Calculated properties

crystal & space group & case & method & result & experimental value \\
\hline
zinc-blende CdSe & - & - & DFT-PBEsol & G$_{Hill}$ 15.29 GPa; E$_{VRH}$ 41.82 GPa; C11 63.92 GPa; C12 46.70 GPa; C44 22.46 GPa & CdSe (F-43m): Young's modulus = 53 GPa (film, on GaSb (211)B substrate, nanoindentation); CdSe (P63mc): shear modulus = 15.3 GPa \\
ordered Sc$_{0.5}$In$_{0.5}$N & P4/mmm, no. 123 & - & DFT-PBEsol & G$_{Hill}$ 120.8 GPa; E$_{VRH}$ 300.3 GPa; C11 382.1 GPa; C12 83.31 GPa; C13 127.2 GPa & - \\
Ag2TaTi & P-6m2, No. 187 & - & DFT-PBEsol & G$_{Hill}$ 45.45 GPa; E$_{VRH}$ 123.5 GPa; C11 220.8 GPa; C12 156.1 GPa; C13 75.71 GPa; C33 252.3 GPa & - \\
ordered NaI$_{0.5}$Br$_{0.5}$ & P4/mmm, no. 123 & - & DFT (LDA) & G$_{Hill}$ 12.25 GPa; E$_{VRH}$ 31.25 GPa; maximum zone-centre phonon frequency ω$_{max}$ of the modelled cell 188.2 cm^-1; alloy formation enthalpy from the Fm$\bar{3}$m parent compounds NaI and NaBr 24.00 meV per atom; Poisson's ratio ν$_H$ in the Hill approximation 0.275; polycrystalline P-wave velocity 3.226 km/s & - \\
ordered Ge$_{0.5}$Si$_{0.5}$C & P$\bar{6}$m2, no. 187 & - & PBE+D3(BJ) & G$_{Hill}$ 54.24 GPa; E$_{VRH}$ 134.8 GPa; C11 476.0 GPa; C12 158.3 GPa; C13 -0.01 GPa & - \\
TiSiC2 & P-4m2 & - & DFT (LDA) & G$_{Hill}$ 74.02 GPa; E$_{VRH}$ 197.6 GPa; C11 378.4 GPa; C12 62.68 GPa; C13 149.9 GPa & - \\
ordered Sc$_{0.25}$Al$_{0.5}$Ga$_{0.25}$N & R$\bar{3}$m, no. 166 & - & PET-OMat-S (machine-learned potential) & G$_{Hill}$ 147.2 GPa; E$_{VRH}$ 360.7 GPa; C11 454.8 GPa; C12 121.7 GPa; C13 79.04 GPa; C33 502.5 GPa & - \\
AgAlS$_2$ (silver aluminum sulfide) & P3m1, no. 156 & +1.5% uniaxial deformation along [0001] & DFT-PBEsol & G$_{Hill}$ 37.11 GPa; E$_{VRH}$ 97.06 GPa; C11 136.1 GPa; C12 49.37 GPa; C13 51.42 GPa & - \\